Q: What does PBEsol give for Si: the Si(001) surface with 1 N, 1 O and 1 Si added, structure adb1c7?
A: The energy relative to the initial configuration is -1.37 eV.